DFT results

loss of one F atom from adsorbed AlClF to the surface, forming AlCl* and F*, on Al-terminated Al$_3$Ti(110) was studied in rev-vdW-DF2, where its length of the breaking Al-F bond in the transition state equals 2.62 angstrom, its transition-state imaginary-mode wavenumber with immobile slab atoms, sign dropped equals 98 1/cm, its q$_{Bader}$(ads) at the TS equals -1.12 e and its zero-point energy correction to the forward activation energy equals -0.02 eV.
Al(C$_2$H$_5$)$_3$F* → Al(C$_2$H$_5$)$_3$* + F* on Al/Ir-terminated IrAl(110) was studied in rev-vdW-DF2, where its length of the breaking Al-F bond in the transition state equals 5.23 angstrom, its transition-state imaginary-mode wavenumber with immobile slab atoms, sign dropped equals 73 1/cm, its q$_{Bader}$(ads) at the TS equals 0.04 e and its zero-point energy correction to the forward activation energy equals -0.04 eV.
AlClF* → AlCl* + F* on Al/Co-terminated CoAl(110) was studied in rev-vdW-DF2, where its length of the breaking Al-F bond in the transition state equals 2.69 angstrom, its transition-state imaginary-mode wavenumber with immobile slab atoms, sign dropped equals 136 1/cm, its q$_{Bader}$(ads) at the TS equals -0.06 e and its zero-point energy correction to the forward activation energy equals -0.02 eV.
Within rev-vdW-DF2, AlFI(ads) → AlI(ads) + F(ads) on Al-terminated γ-TiAl(110) is found to have a length of the breaking Al-F bond in the transition state of 3.40 angstrom, a transition-state imaginary-mode wavenumber with immobile slab atoms, sign dropped of 98 1/cm, a q$_{Bader}$(ads) at the TS of -1.28 e and a zero-point energy correction to the forward activation energy of -0.02 eV.